Calculated properties

When a junction of two bcc W(110) electrodes separated by N at 12.3 atoms per nm² (listed from the bottom up, close-packed rows parallel) is calculated with DFT-r2SCAN (remark: an idealized interface), the mean Bader partial charge of N in the interlayer is -1.52 e and the shortest N–W interatomic distance is 2.11 angstrom.

When a junction of two bcc Mo(110) electrodes separated by N at 3.6 atoms per nm² (listed from the bottom up, close-packed rows parallel) is calculated with DFT-r2SCAN (remark: an idealized interface), the mean Bader partial charge of N in the interlayer is -1.54 e and the shortest N–Mo interatomic distance is 1.99 angstrom.

We ran DFT-r2SCAN on the hcp Ru(0001) / ~10 Å melt-quenched TiN / hcp Ru(0001) junction (the lowest in energy of 3 small samples, listed from the bottom up, close-packed rows parallel) (remark: a learned potential made the glass) and found that its mean Bader partial charge of N in the interlayer is -1.64 e and its mean Bader partial charge of Ti in the interlayer is 1.77 e.

When the C54 TiSi2(001) / about 10 Å of melt-quenched TaN / C54 TiSi2(001) junction (the lowest in energy of 3 small samples, listed from the bottom up, close-packed rows parallel, with a the shortest axis and c the longest) is calculated with DFT-r2SCAN (remark: a learned potential made the glass), the mean Bader partial charge of N in the interlayer is -1.68 e and the mean Bader partial charge of Ta in the interlayer is 1.72 e.

When the bcc Mo(110) / about 10 Å of melt-quenched Ti3SiN4 / bcc Mo(110) junction (the lowest in energy of 3 small samples, listed from the bottom up, close-packed rows parallel) is calculated with DFT-r2SCAN (remark: a learned potential made the glass), the mean Bader partial charge of N in the interlayer is -1.75 e, the mean Bader partial charge of Ti in the interlayer is 1.76 e and the mean Bader partial charge of Si in the interlayer is 0.82 e.

When a layer of nitrogen (7.1 atoms/nm²) sandwiched between two (110) surfaces of C11b-type WSi2 (listed from the bottom up, close-packed rows parallel) is calculated with DFT-r2SCAN (remark: an idealized interface; a lower structure may exist), the mean Bader partial charge of N in the interlayer is -2.25 e, the shortest N–Si interatomic distance is 1.71 angstrom and the shortest N–W interatomic distance is 2.09 angstrom.

When the CsCl-type RhAl(110)/8 N atoms per nm²/CsCl-type RhAl(110) junction (listed from the bottom up, close-packed rows parallel) is calculated with DFT-r2SCAN (remark: an idealized interface), the mean Bader partial charge of N in the interlayer is -2.00 e, the shortest N–Al interatomic distance is 2.05 angstrom and the shortest N–Rh interatomic distance is 2.15 angstrom.

We ran DFT-r2SCAN on the fcc Cu(111) / 6.8 N atoms per nm² / hcp Ru(0001) junction (listed from the bottom up, matched at 13:12 surface cells, strained by up to 1.4%, each crystal's close-packed rows turned from the last one's by 16°) (remark: an idealized interface) and found that its mean Bader partial charge of N in the interlayer is -1.08 e, its shortest N–Cu interatomic distance is 1.86 angstrom and its shortest N–Ru interatomic distance is 1.91 angstrom.

When the L12-Al3Sc(111)/N (8.1 nm⁻²)/L12-Al3Sc(111) stack (listed from the bottom up, close-packed rows parallel, the two leads aligned) is calculated with DFT-r2SCAN (remark: an idealized interface; a lower structure may exist), the mean Bader partial charge of N in the interlayer is -2.57 e, the shortest N–Al interatomic distance is 1.99 angstrom and the shortest N–Sc interatomic distance is 2.21 angstrom.